Calculated properties

LaAsS in Pnma, P substituting for S, 1 in 8 by r2SCAN+D3(BJ)-ATM → net spin moment of the cell 1 μB, largest spin moment on one atom 0.475 μB
CaSnO3 in R-3, P substituting for O, 1 in 24 by SOGGA → net spin moment of the cell 0.999 μB, largest spin moment on one atom 0.334 μB
CoYF$_5$ in C2/c, neutral antisite Co on the Y sublattice ($\mathrm{Co_{Y}}$), 28-atom cell by r2SCAN → net spin moment of the cell 16 μB, largest spin moment on one atom 2.890 μB
NbLaMg$_2$N$_4$ in Pmn2$_1$, Ce on the La site ($\mathrm{Ce_{La}}$), 1 in 4 by PBEsol+SOC → net spin moment of the cell 0.948 μB, largest spin moment on one atom 0.719 μB, largest orbital moment on one atom, in size 0.639 μB
ordered Hf$_{0.75}$Zr$_{0.25}$Fe in P4/mmm, Co on the Fe site ($\mathrm{Co_{Fe}}$) (next to 4 Hf and 4 Zr), 1 in 16 by PBEsol (remark: doubtful) → net spin moment of the cell 1.565 μB
RbCaH3 in Pm-3m, Y substituting for Ca, 12.5% Y by AM05 (remark: doubtful) → net spin moment of the cell 0.324 μB, largest spin moment on one atom 0.104 μB
ordered Cd$_{0.5}$Zn$_{0.5}$Se in Pmn2$_1$, neutral Cd monovacancy ($\mathrm{V_{Cd}}$), 32-atom cell by r2SCAN (remark: doubtful: the moment doesn't fit the electron count, so bands are partly filled on this k-mesh) → net spin moment of the cell 1.041 μB, largest spin moment on one atom 0.138 μB
PdLa$_2$BaO$_5$ in P4/mbm, Fe on the Pd site ($\mathrm{Fe_{Pd}}$), 1 in 4 by PBEsol+U → net spin moment of the cell 4 μB, largest spin moment on one atom 3.639 μB